DFT results

Q: What does GGA-PBEsol give for a fluorine-for-oxygen substitution (F_O) (next to 2 Sn) in SnTiBa₂O₆ in P4mm, No. 99 (16.7% F)?
A: The cell parameter a is 5.742 Å, the unit-cell parameter c is 4.477 Å, the average distance from the impurity site to the 2 nearest atoms is 2.238 Å and the relative change in volume per atom is 9.711 %.

Q: What does GGA-PBEsol give for CoRuSi₂Sb₂ in R3m, No. 160?
A: The cell parameter a is 4.160 Å, the unit-cell parameter c is 20.57 Å, the crystal density is 7.429 g/cm3, the average nearest-neighbour interatomic distance is 2.523 Å and the minimum atomic pair distance r_min is 2.490 Å.